reconstructed hydroxylated tetragonal SrTiO₃(001) with SrO termination, μ2-OH bridging two Sr plus lattice OH, after adsorption of 6.6 HF/nm², 1.21 nm² slab cell | r2SCAN+rVV10 (remark: a rebuilt layer, which a real surface needn't reach) | mean net atomic charge (Bader) of added H with 1 O neighbors 0.63 e | mean H-O bond distance for added H coordinated to 1 O 0.980 Å